Crystal  Space group  Method  Result
EuBr2  P4/n  r2SCAN+rVV10  magnetic moment 2.33 μB per atom
tetragonal molybdenum disilicide  -  r²SCAN  interband ε2 (0.5 eV) 2.2; interband ε2 (0.75 eV) 2.9; interband ε2 (1 eV) 3.5; interband ε2 (1.25 eV) 5.1; interband ε2 (1.5 eV) 6.2; interband ε2 (2 eV) 6.9